| crystal | case | theory | Fermi-referenced Cu 2p3/2 XPS binding energy calibrated to a single measured peak [eV] | Cu 2p3/2 core-level shift with respect to the substrate line [eV] |
|---|---|---|---|---|
| uncovered (111) face of copper | surface Cu atom (bonded to 9 Cu, and to O of the adsorbate; level with the adsorbate-free surface's top heavy atom; one of 3 alike) beside intact adsorbed OH, coverage 1.14 × 10¹⁴ cm⁻² | PBEsol ΔSCF on r2SCAN+rVV10 geometries | 932.40 | -0.41 |